Computed values

Compound; Case; Theory; Remark; Substitutional energy [eV]
K2NiF4-type Ca2SiO4; magnesium replacing calcium, 1 in 10; LDA; doubtful: it includes the strain energy of another functional's geometry; 2.02